First-principles data

| compound | space group | case | method | remark | result |
|---|---|---|---|---|---|
| β-Si3N4(0001) (6.0 NH2/nm², 6.0 NH/nm²) | - | N atom (in C7H13HfN2; bonded to 2 C and Hf; accepting an H bond from N) of the adsorbed product of the step N-Hf(C5H5)(NMe2)2* + NH3 → N-Hf(C5H5)(NH2)(NMe2)* + HNMe2 (earlier: HfCp(NMe2)3 binds at N-H and loses NMe2 as HNMe2), surface coverage 0.67 nm⁻² | PBEsol ΔSCF on r2SCAN+rVV10 geometries | not checked against measurements; the product may have lower forms | nitrogen 1s core-electron binding-energy shift relative to N bonded to 2 C and Hf in gaseous HfCp(NMe2)3, averaged over 3 such atoms -1.08 eV |
| a-In-Ga-O (cation ratio In:Ga = 1:2) | - | O atom (bonded to 1 In and 2 Ga; 1.56 Å from the defect) at interstitial H (charge -1; as a hydroxyl; nearest metals Ga at 2.4 Å, Ga at 2.5 Å, Ga at 2.6 Å, Ga at 2.6 Å and In at 2.8 Å) | LAK on r2SCAN geometries | such values missed their lab check; a learned potential made the glass; metals trap two of the electrons, and in HSE06 such forms are almost never as stable as charge +1; includes a lasting rearrangement of the glass | ¹⁷O C_Q 4.11 MHz |
| SiC | P6_3mc | tungsten replacing silicon at the carbon-core 30° Shockley partial basal dislocation, 4H polytype, Burgers vector 1/3⟨1-100⟩, line along ⟨11-20⟩, glide plane (0001), core structure: glide set, with its core atoms paired along the line, one defect per 12.3 Å of line | HSE06 on r2SCAN geometries | not checked against measurements | charge transition level ε(+1/0) in the bulk, relative to the VBM 1.69 eV; charge transition level ε(0/-1) in the bulk, relative to the VBM 3.13 eV |
| substitutional N on an O site near the amorphous SiO2/amorphous InGaZnO4 interface | - | a-InGaZnO4 side, 0.8 Å from interface 1, local coordination 1 Ga + 1 In + 1 Si | HISS | one site in one model; a metastable level in HSE06; includes a wider rearrangement of the stack; not converged with the cell's size; an unsure charge correction; the same calculation in HSE06 missed its lab check | (+4/+3) charge transition level above the VBM of amorphous InGaZnO4 2.33 eV |
| gallium nitride GaN | - | B–F defect pair (BGa–FN), charge +1, spin 1/2, about C1 symmetry, nucleus: Ga with 3 N at 1.91 to 1.92 Å and 1 F at 1.97 Å, 3.33 Å from the atom with the most spin | PBEsol on HSE06 geometries | this charge is never the stable one | ⁶⁹Ga quadrupolar coupling constant C_Q 58.5 MHz; site spin magnetisation (Voronoi-cell integration) 0.043 electrons |
| nitrogen dangling bond with three Ga neighbours plus an added F atom, near the interface of Si3N4 grown on the polar faces of GaN | - | N-face GaN(000-1)/Si3N4, interface no. 2, 1.1 Å on the GaN side | HISS | one site in one model; the site was built around H, so may be tight; a lower structure may be missing; not checked against measurements | binding energy of F relative to a free F atom (positive if bound), charge state 0 before and after binding 2.43 eV; binding energy with respect to free atomic fluorine (positive if favorable) for a Fermi level at the GaN valence band edge 2.43 eV |
| gaseous ZnMeCl | - | name: chloro(methyl)zinc | binary-encounter-Bethe (BEB) theory on G0W0 levels//ωB97X-D3(BJ) | this method missed its lab check | peak total electron-impact ionisation cross-section 9.55 Å² |
| Au self-diffusion along the Σ5 (001) twist grain boundary in fcc Au | - | - | RPBE | the same calculation in r2SCAN missed its lab check; may depend on the cell's width | change in diffusion activation energy from bulk to boundary (direction of lowest activation energy) -0.42 eV |
| single Co adatom on the Mo(110) surface alloy with 25 at.% Ag in the outermost layer | - | - | transition-state theory on PBEsol with r2SCAN+rVV10's prefactor | not checked against measurements; functionals disagree on its spin; the added element's arrangement is assumed; the prefactor is assumed, and may be tenfold off | per-path rate constant for adatom exchange with a surface atom at 25 °C 1.6e-12 s⁻¹; per-path rate constant for adatom exchange with a surface atom at 100 °C 1.2e-07 s⁻¹; per-path rate constant for adatom exchange with a surface atom at 250 °C 0.047 s⁻¹; per-path rate constant for adatom exchange with a surface atom at 400 °C 59 s⁻¹ |
| missing O atom near the interface of noncrystalline Al2O3 with the β-Ga2O3(-201) surface | - | 0.7 Å into the amorphous Al2O3 from interface 2, total charge +2, reaction: H in the O vacancy + H on a nearby anion → the vacancy + H2 | r2SCAN + harmonic transition-state theory | one path at one site in one model; only H's modes are counted, with one too many at the saddle; no tunnelling; not checked against measurements | reverse-rate isotope ratio, H over D, at T = 125 °C 1.8; reverse-rate isotope ratio, H over D, at T = 400 °C 1.5 |
| silicon (100) surface (2×1) whose dimers each carry one hydrogen atom and one OH group, with all the groups on the same side of the row | - | Ni atom (in C10H10Ni; bonded to 8 C) of reacted NiCp2 (inserted into a surface Si-Si bond), surface coverage 0.85 nm⁻² | HSE06 ΔSCF on r2SCAN+rVV10 geometries | not checked against measurements; the surface is metastable, as it has a lower form; other products may be lower; less sure for a transition metal in a compound | Ni 2p3/2 core-level shift with respect to Ni bound to 4 C atoms in gaseous Ni(CO)4 -3.20 eV |
| TaF4 on C2H5-covered, Al-terminated Al3Ta(110) (C2H5 coverage 2.9 nm⁻²) | - | 1.4 nm² surface supercell | optB88-vdW//rev-vdW-DF2 | the same calculation in rev-vdW-DF2 missed its lab check on clean surfaces | adsorption energy, with more negative values meaning stronger binding -3.22 eV; weakening of adsorption relative to the clean surface (positive if weaker) -0.07 eV |